DFT results

Compound & Symmetry & System & Theory & Cell volume per atom [Å³ per atom] \\
\hline
GeSi$_7$C$_2$ & #160 & under biaxial strain of -0.5% in the (11-20) plane & PBEsol & 16.1 \\
Pb$_2$AlNbO$_6$ & #225 & - & r2SCAN & 12.1 \\